RPBE on rescaled r2SCAN geometries gives a suspended (110)-oriented film, 3.11 nm in thickness, of tetragonal copper dialuminide (CuAl$_{2}$) (I4/mcm) (29 atomic layers, both faces Al-terminated and cut 1.35 Å above the next Al layer, with 4.9 F atoms/nm² adsorbed in an ordered layer on the top face) a N(E$_{F}$) per atom of the conductor of 0.327 states/(eV atom).
r2SCAN on PBEsol geometries predicts that randomly distributed Ag_Mo substitutional defects in cubic molybdenum (Mo) (Im$\bar{3}$m) (3.0 per 100 lattice sites) has an electronic density of states at the Fermi energy, N(E$_{F}$) of 0.54 states/(eV atom).